Computed values

Hf$_{3}$Pt$_{4}$ (R-3, no. 148) by r2SCAN meta-GGA -> volume 17.8 Å³/atom